Relaxed structures from a DFT study of Ti substituting for Ir at the coincidence interface of IrAl(110) with O-terminated α-quartz SiO2(0001)

They can include metastable forms and reference structures, such as a clean host or a free molecule. Learned potentials proposed many of the starting structures, and made any amorphous part.

A slab (Al63Ir62O72Si30Ti), relaxed in r2SCAN with the first 38 atoms held:
228
Lattice="0 8.4671 0 -14.9678 0 0 0 0 37.18" pbc="T T F"
Si -12.215 1.579 15.008
Si -9.733 5.807 15.061
Si -14.733 5.739 15.227
Si -7.29 1.727 15.259
Si -2.18 1.705 15.303
Si -4.706 5.992 15.285
O -13.592 0.952 15.493
O -0.994 4.904 15.822
O -10.976 5.304 15.922
O -5.91 1.82 16.134
O -8.476 5.984 16.102
O -3.346 6.146 16.165
O -8.473 1.477 16.342
O -11.264 1.665 16.34
O -3.3 1.253 16.43
O -0.937 1.65 16.403
O -5.817 5.534 16.43
O -13.713 5.913 16.502
Al -14.182 0.908 17.114
Al -2.096 5.154 17.146
Al -4.886 0.878 17.309
Al -7.585 5.045 17.321
Al -10.785 0.637 17.728
Al -10.874 5.057 17.655
Al -1.925 0.715 17.847
Al -7.863 0.76 17.882
Al -13.788 4.834 17.921
Ir -12.205 2.905 18.034
Al -4.857 4.988 17.969
Ir -9.213 7.127 18.039
Ir -6.293 2.949 18.109
Ir -0.476 2.998 18.096
Ir -9.199 3.079 18.081
Ir -3.297 3.081 18.127
Ir -3.395 7.19 18.108
Ir -12.468 7.272 18.088
Ir -6.241 7.305 18.103
Ir -0.278 7.27 18.103
O -8.783 2.973 6.512
O -11.354 7.249 6.541
O -6.069 7.251 6.508
O -13.94 2.916 6.644
O -3.561 3.074 6.628
O -1.342 7.324 6.62
O -4.602 2.251 7.548
O -7.074 6.503 7.529
O -12.174 6.41 7.65
O -2.258 6.453 7.623
O -9.659 2.238 7.652
O -14.81 2.133 7.755
Si -8.687 3.485 8.043
Si -11.265 7.683 8.097
Si -6.128 7.718 8.054
Si -13.861 3.382 8.192
Si -3.712 3.449 8.193
Si -1.346 7.671 8.199
O -6.766 0.637 8.502
O -9.306 4.87 8.516
O -11.973 0.528 8.652
O -14.521 4.74 8.698
O -4.416 4.79 8.687
O -2.05 0.508 8.784
O -7.416 3.151 8.98
O -9.954 7.381 8.992
O -12.584 3.053 9.119
O -4.961 7.348 9.106
O -0.109 7.289 9.159
O -2.58 3.052 9.274
Si -6.921 1.76 9.643
Si -9.426 6.001 9.656
Si -12.032 1.679 9.777
Si -14.523 5.913 9.804
Si -4.468 5.965 9.784
Si -2.072 1.653 9.913
O -10.564 1.951 10.393
O -5.516 2.028 10.406
O -13.038 6.184 10.369
O -3.012 6.207 10.444
O -7.994 6.26 10.368
O -0.61 1.884 10.551
O -8.013 1.249 10.714
O -10.498 5.494 10.756
O -13.053 1.203 10.945
O -0.546 5.468 11.016
O -5.508 5.553 10.954
O -3.106 1.203 11.083
Si -9.444 1.413 11.432
Si -11.936 5.698 11.454
Si -7.003 5.727 11.534
Si -4.59 1.52 11.634
Si -2.014 5.739 11.63
Si -14.475 1.466 11.662
O -9.861 8.438 12.018
O -12.392 4.292 12.091
O -7.499 4.296 12.092
O -5.233 0.206 12.31
O -2.58 4.404 12.343
O -14.943 0.129 12.436
O -9.312 2.476 12.639
O -11.837 6.822 12.607
O -14.355 2.673 12.728
O -1.958 6.904 12.745
O -4.506 2.665 12.774
O -6.984 6.782 12.765
Si -10.816 7.914 13.217
Si -8.434 3.673 13.255
Si -13.299 3.752 13.312
Si -6.14 7.971 13.447
Si -3.546 3.759 13.459
Si -0.987 7.942 13.508
O -11.605 0.706 13.804
O -9.402 4.804 13.839
O -14.095 4.983 13.963
O -7.147 0.54 14.161
O -1.944 0.604 14.171
O -4.499 4.86 14.161
O -12.371 3.078 14.431
O -9.95 7.267 14.4
O -7.51 3.117 14.465
O -2.626 3.065 14.602
O -5.148 7.373 14.591
O -0.203 7.2 14.694
Ir -9.328 0.693 20.049
Al -13.788 2.793 19.978
Al -10.789 2.82 20.025
Al -10.817 7.043 19.96
Al -1.821 7.045 20.03
Ir -12.29 0.701 20.079
Ir -6.335 0.716 20.109
Ir -3.338 0.707 20.079
Ir -0.349 0.742 20.092
Al -7.814 2.831 20.064
Al -4.823 2.807 20.081
Al -1.849 2.841 20.113
Ir -12.312 4.93 20.056
Ir -9.331 4.945 20.083
Ir -6.336 4.943 20.095
Ir -0.326 4.935 20.081
Ir -3.322 4.963 20.134
Al -7.814 7.035 20.055
Al -13.822 7.068 20.1
Al -4.831 7.068 20.109
Al -13.792 0.717 22.133
Al -10.831 0.705 22.131
Al -7.833 0.703 22.138
Al -1.84 0.71 22.13
Al -13.818 4.936 22.133
Al -10.807 4.94 22.135
Al -4.83 0.706 22.154
Ir -12.311 2.829 22.178
Ir -9.322 2.804 22.186
Ir -6.333 2.821 22.207
Ir -3.338 2.824 22.203
Ir -0.328 2.818 22.203
Al -7.839 4.942 22.153
Al -4.836 4.942 22.155
Al -1.818 4.945 22.167
Ir -12.306 7.039 22.18
Ir -6.336 7.047 22.202
Ir -9.332 7.06 22.181
Ir -3.326 7.051 22.206
Ir -0.341 7.065 22.19
Ir -12.308 0.696 24.28
Ir -9.326 0.698 24.283
Ir -6.338 0.686 24.27
Ir -3.333 0.684 24.254
Ir -0.328 0.689 24.268
Al -13.81 2.826 24.3
Al -10.824 2.818 24.285
Al -7.818 2.82 24.303
Al -4.827 2.815 24.299
Al -1.835 2.815 24.291
Ir -12.313 4.938 24.281
Ir -9.321 4.926 24.283
Ir -6.328 4.936 24.296
Ir -3.331 4.923 24.286
Ir -0.337 4.946 24.294
Al -7.835 7.045 24.289
Al -4.823 7.039 24.301
Al -1.84 7.045 24.303
Al -13.805 7.05 24.288
Al -10.816 7.052 24.283
Al -13.819 0.718 26.404
Al -10.81 0.708 26.433
Al -7.817 0.701 26.405
Al -4.866 0.682 26.361
Al -1.802 0.687 26.356
Ir -3.333 2.742 26.36
Ir -12.302 2.819 26.384
Ir -9.321 2.813 26.384
Ir -6.327 2.814 26.369
Ir -0.342 2.821 26.367
Al -13.81 4.93 26.441
Al -10.825 4.938 26.397
Al -7.82 4.927 26.44
Al -4.789 4.912 26.433
Al -1.876 4.916 26.439
Ir -6.344 7.038 26.381
Ir -0.314 7.048 26.402
Ir -12.317 7.07 26.399
Ir -9.33 7.052 26.379
Ir -3.329 7.053 26.367
Ir -3.335 0.633 28.359
Ir -12.302 0.733 28.498
Ir -9.315 0.712 28.504
Ir -6.266 0.713 28.464
Ir -0.407 0.711 28.47
Al -13.87 2.764 28.545
Ir -12.321 4.913 28.505
Ir -9.313 4.939 28.496
Ir -6.32 4.968 28.499
Ir -0.35 4.951 28.502
Ir -3.347 5.158 28.527
Al -7.759 2.766 28.554
Al -10.793 2.882 28.577
Al -10.814 6.991 28.571
Ti -13.808 7.124 28.636
Al -7.8 7.137 28.57
Al -4.899 7.083 28.636
Al -1.779 7.074 28.647
Ir -4.681 2.911 28.782
Ir -2.004 2.91 28.782
Al -10.815 0.685 30.373
Al -4.755 1.125 30.43
Al -1.922 1.135 30.436
Al -13.802 4.871 30.412
Al -7.834 4.962 30.386
Al -3.342 3.588 30.696

A slab (Al63Ir62O72Si30Ti), relaxed in r2SCAN with the first 38 atoms held:
228
Lattice="0 8.4671 0 -14.9678 0 0 0 0 37.18" pbc="T T F"
Si -12.215 1.579 15.008
Si -9.733 5.807 15.061
Si -14.733 5.739 15.227
Si -7.29 1.727 15.259
Si -2.18 1.705 15.303
Si -4.706 5.992 15.285
O -13.592 0.952 15.493
O -0.994 4.904 15.822
O -10.976 5.304 15.922
O -5.91 1.82 16.134
O -8.476 5.984 16.102
O -3.346 6.146 16.165
O -8.473 1.477 16.342
O -11.264 1.665 16.34
O -3.3 1.253 16.43
O -0.937 1.65 16.403
O -5.817 5.534 16.43
O -13.713 5.913 16.502
Al -14.182 0.908 17.114
Al -2.096 5.154 17.146
Al -4.886 0.878 17.309
Al -7.585 5.045 17.321
Al -10.785 0.637 17.728
Al -10.874 5.057 17.655
Al -1.925 0.715 17.847
Al -7.863 0.76 17.882
Al -13.788 4.834 17.921
Ir -12.205 2.905 18.034
Al -4.857 4.988 17.969
Ir -9.213 7.127 18.039
Ir -6.293 2.949 18.109
Ir -0.476 2.998 18.096
Ir -9.199 3.079 18.081
Ir -3.297 3.081 18.127
Ir -3.395 7.19 18.108
Ir -12.468 7.272 18.088
Ir -6.241 7.305 18.103
Ir -0.278 7.27 18.103
O -8.783 2.974 6.51
O -11.351 7.251 6.538
O -6.067 7.252 6.505
O -13.94 2.916 6.642
O -3.56 3.074 6.625
O -1.343 7.324 6.617
O -4.601 2.251 7.545
O -7.073 6.505 7.524
O -12.173 6.411 7.646
O -2.257 6.452 7.622
O -9.659 2.239 7.65
O -14.81 2.133 7.752
Si -8.688 3.486 8.041
Si -11.264 7.684 8.094
Si -6.127 7.718 8.051
Si -13.86 3.382 8.189
Si -3.711 3.449 8.19
Si -1.345 7.671 8.197
O -6.765 0.638 8.5
O -9.306 4.871 8.514
O -11.972 0.529 8.65
O -14.52 4.741 8.695
O -4.415 4.79 8.685
O -2.049 0.507 8.782
O -7.416 3.151 8.978
O -9.953 7.381 8.989
O -12.585 3.053 9.117
O -4.961 7.348 9.104
O -0.108 7.289 9.156
O -2.579 3.052 9.271
Si -6.921 1.76 9.64
Si -9.426 6.001 9.654
Si -12.032 1.679 9.775
Si -14.523 5.913 9.801
Si -4.468 5.965 9.782
Si -2.072 1.652 9.911
O -10.564 1.951 10.392
O -5.517 2.027 10.404
O -13.037 6.183 10.367
O -3.012 6.207 10.442
O -7.994 6.26 10.367
O -0.61 1.883 10.549
O -8.014 1.249 10.711
O -10.498 5.495 10.753
O -13.053 1.203 10.942
O -0.546 5.468 11.012
O -5.508 5.553 10.952
O -3.106 1.203 11.081
Si -9.444 1.414 11.43
Si -11.936 5.699 11.452
Si -7.003 5.728 11.532
Si -4.59 1.521 11.632
Si -2.014 5.74 11.628
Si -14.475 1.467 11.661
O -9.86 8.439 12.018
O -12.391 4.293 12.091
O -7.498 4.298 12.092
O -5.232 0.208 12.311
O -2.578 4.406 12.344
O -14.942 0.131 12.437
O -9.311 2.477 12.636
O -11.837 6.824 12.605
O -14.355 2.674 12.725
O -1.957 6.906 12.742
O -4.505 2.667 12.77
O -6.984 6.784 12.763
Si -10.816 7.914 13.216
Si -8.434 3.673 13.254
Si -13.298 3.753 13.311
Si -6.139 7.972 13.446
Si -3.545 3.76 13.458
Si -0.986 7.943 13.507
O -11.605 0.705 13.804
O -9.402 4.803 13.84
O -14.095 4.983 13.963
O -7.146 0.54 14.161
O -1.944 0.604 14.17
O -4.498 4.86 14.161
O -12.371 3.077 14.431
O -9.95 7.266 14.399
O -7.51 3.116 14.464
O -2.626 3.065 14.601
O -5.148 7.372 14.59
O -0.203 7.199 14.694
Al -13.79 2.793 19.974
Al -10.786 2.82 20.022
Ir -12.309 4.931 20.049
Al -10.815 7.044 19.961
Al -1.823 7.047 20.031
Ir -12.288 0.701 20.076
Ir -9.325 0.693 20.051
Ir -6.333 0.716 20.112
Ir -3.338 0.708 20.084
Ir -0.351 0.742 20.088
Al -7.812 2.832 20.064
Al -4.823 2.808 20.082
Al -1.85 2.842 20.112
Ir -9.327 4.947 20.082
Ir -6.335 4.945 20.096
Ir -0.329 4.939 20.074
Ir -3.325 4.965 20.134
Al -7.812 7.038 20.06
Al -13.823 7.07 20.1
Al -4.83 7.071 20.113
Al -13.796 0.716 22.129
Al -10.829 0.706 22.132
Al -7.827 0.703 22.148
Al -1.84 0.712 22.136
Al -13.819 4.939 22.119
Al -10.801 4.943 22.127
Al -4.827 0.708 22.165
Ir -12.307 2.829 22.162
Ir -9.317 2.806 22.185
Ir -6.334 2.824 22.207
Ir -3.338 2.827 22.205
Ir -0.329 2.819 22.188
Al -7.836 4.947 22.156
Al -4.835 4.947 22.16
Al -1.821 4.949 22.164
Ir -12.302 7.041 22.173
Ir -9.331 7.063 22.187
Ir -6.331 7.051 22.209
Ir -3.324 7.054 22.217
Ir -0.344 7.069 22.186
Ir -12.308 0.701 24.265
Ir -9.327 0.702 24.288
Ir -6.331 0.685 24.282
Ir -3.327 0.698 24.276
Ir -0.333 0.709 24.262
Al -13.799 2.819 24.275
Al -10.822 2.817 24.281
Al -7.814 2.821 24.307
Al -4.839 2.819 24.289
Al -1.837 2.816 24.297
Ir -12.309 4.931 24.251
Ir -9.32 4.931 24.282
Ir -6.327 4.943 24.298
Ir -3.33 4.923 24.295
Ir -0.335 4.931 24.267
Al -4.815 7.047 24.317
Al -13.81 7.057 24.267
Al -10.829 7.057 24.303
Al -7.837 7.052 24.299
Al -1.82 7.055 24.322
Al -13.827 0.721 26.405
Al -10.827 0.702 26.444
Al -7.818 0.709 26.409
Al -4.848 0.689 26.402
Al -1.788 0.688 26.417
Ir -12.303 2.806 26.358
Ir -9.32 2.822 26.382
Ir -6.317 2.823 26.369
Ir -3.367 2.776 26.391
Ir -0.353 2.828 26.354
Al -13.789 4.933 26.363
Al -10.83 4.947 26.379
Al -7.822 4.932 26.446
Al -1.866 4.961 26.425
Ir -6.343 7.04 26.387
Ir -12.343 7.074 26.371
Ir -9.331 7.057 26.39
Ir -3.319 7.064 26.381
Ir -0.292 7.066 26.372
Al -4.791 4.933 26.456
Ir -3.317 0.586 28.448
Ir -12.332 4.88 28.404
Ir -0.277 4.908 28.374
Ir -9.33 0.714 28.503
Ir -6.278 0.702 28.464
Ir -12.331 0.804 28.497
Ir -0.353 0.801 28.519
Ir -9.337 4.968 28.485
Ir -6.328 4.977 28.505
Al -13.838 2.823 28.633
Al -7.764 2.767 28.551
Al -10.809 2.896 28.568
Ti -1.89 2.951 28.551
Ir -3.313 5.169 28.556
Al -10.955 7.006 28.563
Al -7.824 7.143 28.576
Al -4.912 7.069 28.635
Al -1.607 7.062 28.671
Ir -4.715 2.905 28.8
Ir -13.813 7.13 28.896
Al -10.836 0.721 30.373
Al -4.79 1.12 30.437
Al -7.864 4.951 30.363
Al -13.797 5.298 30.366
Al -1.9 1.144 30.467
Al -3.376 3.552 30.666

A slab (Al63Ir62O72Si30Ti), relaxed in r2SCAN with the first 38 atoms held:
228
Lattice="0 8.4671 0 -14.9678 0 0 0 0 37.18" pbc="T T F"
Si -12.215 1.579 15.008
Si -9.733 5.807 15.061
Si -14.733 5.739 15.227
Si -7.29 1.727 15.259
Si -2.18 1.705 15.303
Si -4.706 5.992 15.285
O -13.592 0.952 15.493
O -0.994 4.904 15.822
O -10.976 5.304 15.922
O -5.91 1.82 16.134
O -8.476 5.984 16.102
O -3.346 6.146 16.165
O -8.473 1.477 16.342
O -11.264 1.665 16.34
O -3.3 1.253 16.43
O -0.937 1.65 16.403
O -5.817 5.534 16.43
O -13.713 5.913 16.502
Al -14.182 0.908 17.114
Al -2.096 5.154 17.146
Al -4.886 0.878 17.309
Al -7.585 5.045 17.321
Al -10.785 0.637 17.728
Al -10.874 5.057 17.655
Al -1.925 0.715 17.847
Al -7.863 0.76 17.882
Al -13.788 4.834 17.921
Ir -12.205 2.905 18.034
Al -4.857 4.988 17.969
Ir -9.213 7.127 18.039
Ir -6.293 2.949 18.109
Ir -0.476 2.998 18.096
Ir -9.199 3.079 18.081
Ir -3.297 3.081 18.127
Ir -3.395 7.19 18.108
Ir -12.468 7.272 18.088
Ir -6.241 7.305 18.103
Ir -0.278 7.27 18.103
O -8.788 2.971 6.511
O -11.355 7.251 6.538
O -6.069 7.251 6.505
O -13.941 2.915 6.641
O -3.563 3.072 6.626
O -1.344 7.322 6.617
O -4.603 2.249 7.548
O -7.074 6.503 7.525
O -12.174 6.409 7.646
O -2.259 6.452 7.622
O -9.664 2.237 7.652
O -14.81 2.132 7.753
Si -8.692 3.483 8.042
Si -11.265 7.682 8.094
Si -6.128 7.717 8.052
Si -13.86 3.381 8.188
Si -3.712 3.447 8.191
Si -1.347 7.67 8.196
O -6.767 0.636 8.501
O -9.308 4.869 8.515
O -11.975 0.526 8.653
O -14.52 4.74 8.694
O -4.416 4.789 8.685
O -2.049 0.508 8.781
O -7.419 3.149 8.978
O -9.953 7.38 8.988
O -12.583 3.052 9.115
O -4.961 7.346 9.103
O -0.109 7.288 9.156
O -2.58 3.051 9.271
Si -6.923 1.758 9.641
Si -9.427 6 9.654
Si -12.032 1.679 9.776
Si -14.523 5.912 9.801
Si -4.469 5.964 9.782
Si -2.073 1.652 9.91
O -10.564 1.951 10.392
O -5.518 2.028 10.404
O -13.038 6.183 10.368
O -3.013 6.206 10.442
O -7.994 6.259 10.366
O -0.611 1.882 10.551
O -8.014 1.247 10.713
O -10.499 5.495 10.754
O -13.054 1.205 10.943
O -0.547 5.466 11.012
O -5.509 5.552 10.952
O -3.108 1.201 11.079
Si -9.445 1.413 11.43
Si -11.937 5.699 11.453
Si -7.003 5.727 11.532
Si -4.591 1.521 11.631
Si -2.014 5.74 11.627
Si -14.476 1.467 11.661
O -9.862 8.438 12.018
O -12.391 4.293 12.09
O -7.499 4.297 12.091
O -5.234 0.208 12.309
O -2.579 4.405 12.344
O -14.941 0.131 12.437
O -9.311 2.476 12.637
O -11.838 6.823 12.605
O -14.356 2.675 12.725
O -1.956 6.906 12.74
O -4.505 2.667 12.77
O -6.985 6.783 12.762
Si -10.817 7.914 13.216
Si -8.434 3.673 13.254
Si -13.299 3.753 13.311
Si -6.14 7.972 13.446
Si -3.546 3.759 13.458
Si -0.986 7.943 13.507
O -11.605 0.705 13.804
O -9.402 4.803 13.839
O -14.095 4.983 13.962
O -7.146 0.54 14.161
O -1.943 0.604 14.17
O -4.498 4.859 14.162
O -12.371 3.077 14.43
O -9.951 7.266 14.399
O -7.51 3.116 14.463
O -2.626 3.065 14.601
O -5.148 7.372 14.589
O -0.203 7.199 14.694
Al -13.787 2.793 19.973
Al -10.787 2.821 20.022
Ir -12.31 4.932 20.049
Al -10.814 7.045 19.961
Al -1.824 7.047 20.029
Ir -12.288 0.702 20.076
Ir -9.325 0.695 20.052
Ir -6.334 0.717 20.113
Ir -3.34 0.709 20.083
Ir -0.351 0.742 20.088
Al -7.812 2.834 20.064
Al -4.824 2.81 20.082
Al -1.851 2.842 20.112
Ir -9.328 4.949 20.082
Ir -6.335 4.948 20.095
Ir -0.329 4.938 20.075
Ir -3.326 4.966 20.134
Al -7.814 7.04 20.06
Al -13.823 7.069 20.099
Al -4.832 7.072 20.114
Al -13.794 0.716 22.128
Al -10.827 0.707 22.132
Al -7.828 0.707 22.149
Al -1.843 0.713 22.135
Al -13.817 4.941 22.121
Al -10.804 4.945 22.128
Al -4.83 0.711 22.166
Ir -12.31 2.83 22.166
Ir -9.32 2.809 22.183
Ir -6.331 2.827 22.207
Ir -3.34 2.827 22.204
Ir -0.326 2.819 22.187
Al -7.837 4.949 22.154
Al -4.837 4.949 22.16
Al -1.822 4.949 22.162
Ir -12.302 7.042 22.171
Ir -9.33 7.065 22.189
Ir -6.335 7.054 22.211
Ir -3.326 7.055 22.215
Ir -0.347 7.068 22.183
Ir -12.307 0.701 24.262
Ir -9.326 0.703 24.293
Ir -6.332 0.707 24.286
Ir -3.334 0.701 24.276
Ir -0.333 0.695 24.258
Al -13.81 2.821 24.29
Al -10.823 2.819 24.28
Al -7.827 2.823 24.293
Al -4.821 2.821 24.309
Al -1.819 2.816 24.275
Ir -12.313 4.933 24.256
Ir -9.322 4.935 24.282
Ir -6.33 4.936 24.301
Ir -3.329 4.922 24.292
Ir -0.337 4.94 24.266
Al -13.806 7.054 24.264
Al -10.829 7.058 24.301
Al -7.835 7.06 24.303
Al -4.825 7.053 24.309
Al -1.83 7.053 24.322
Al -13.818 0.72 26.386
Al -10.826 0.705 26.443
Al -7.807 0.713 26.428
Al -4.854 0.696 26.421
Al -1.793 0.684 26.395
Ir -12.296 2.807 26.354
Ir -9.311 2.824 26.382
Ir -6.314 2.839 26.381
Ir -3.3 2.78 26.394
Ir -0.351 2.819 26.35
Al -13.806 4.921 26.389
Al -10.833 4.947 26.381
Al -7.837 4.949 26.437
Al -1.866 4.945 26.433
Al -4.79 4.956 26.44
Ir -0.294 7.043 26.369
Ir -12.345 7.069 26.369
Ir -9.337 7.062 26.396
Ir -6.342 7.061 26.385
Ir -3.339 7.065 26.372
Ir -3.309 0.575 28.439
Ir -12.332 4.861 28.413
Ir -0.325 4.908 28.403
Ir -9.329 0.716 28.51
Ir -6.266 0.73 28.537
Ir -12.329 0.805 28.489
Ir -0.347 0.764 28.456
Ir -9.344 4.967 28.493
Ir -6.353 4.988 28.486
Ir -3.344 5.168 28.546
Al -13.865 2.817 28.607
Al -7.792 2.771 28.563
Al -10.811 2.889 28.571
Ti -4.745 2.929 28.582
Al -10.974 7.001 28.57
Al -7.84 7.146 28.578
Al -1.627 7.057 28.641
Al -4.914 7.074 28.67
Ir -1.94 2.9 28.78
Ir -13.812 7.118 28.83
Al -10.844 0.716 30.372
Al -1.846 1.135 30.436
Al -7.847 4.925 30.354
Al -13.792 5.324 30.357
Al -4.698 1.116 30.482
Al -3.251 3.559 30.66
